r²SCAN predicts that the (100) face of La2Ni2In [Pbam] (outermost layer La, subsurface Ni) has a surface energy of 1.1 J/m².
r2SCAN+U gives the (11-20) face of InAlVF6 [P312] (outermost layer F, subsurface F) a surface energy of 0.6 J/m².
r²SCAN gives the (001) surface of Ba2Cu(BO3)2 [C2/m] (ending in Ba over 2 O) a surface energy of 0.5 J/m².
r²SCAN gives the (130) face of YTi4N6 [Cmcm] (outermost layer half a layer of YN, subsurface N) a surface energy of 1.4 J/m².
r²SCAN predicts that the (10-11) face of SrZn2F6 [P-31m] (outermost layer F, subsurface F and Zn) has a surface energy of 0.5 J/m².
r²SCAN predicts that the (111) surface of cubic BaF2 [Fm-3m] (ending in F over Ba) has a surface energy of 0.3 J/m². Experiment gives it a surface energy of 0.28 J/m² ((111) face, extrapolated to 0 K, cleavage or contact angle).
r²SCAN predicts that the (100) face of Ge3O4 [Pbam] (outermost layer GeO, subsurface O) has a surface energy of 0.4 J/m².
r²SCAN predicts that the (01-12) surface of NaMn(CN)3 [R-3] (ending in N over NaC) has a surface energy of 0.4 J/m².
r²SCAN predicts that the (100) face of fcc lanthanum (outermost layer La, subsurface La) has a surface energy of 0.7 J/m².
r²SCAN predicts that the (010) face of CdZn4Se4S [Imm2] (outermost layer Zn, subsurface Se, Se, Zn and CdS) has a surface energy of 0.4 J/m².
r2SCAN+U+rVV10 gives the (111) face of cesium hexachlorotungstate(V) (CsWCl6) [C2/c] (outermost layer Cl, subsurface Cl, Cl, Cl and Cs) a surface energy of 0.1 J/m².
r²SCAN gives the (10-10) face of Ga2Al4O9 [P-3c1] (outermost layer O, subsurface Al2O2) a surface energy of 2.2 J/m².
r²SCAN predicts that the (111) face of antiperovskite Sc3InC (outermost layer half a layer of C, subsurface Sc3In) has a surface energy of 2.1 J/m².
r2SCAN+rVV10 gives the (211) face of barium selenide (BaSe) [Pm-3m] (outermost layer half a layer of BaSe, subsurface BaSe) a surface energy of 0.6 J/m².
r2SCAN+rVV10 gives the (011) surface of SrAl2Te2Se2 [Cccm] (ending in TeSe over SrAl2) a surface energy of 0.3 J/m².
r²SCAN gives the (121) face of WNi4 [I4/m] (outermost layer WNi4, subsurface WNi4) a surface energy of 2.6 J/m².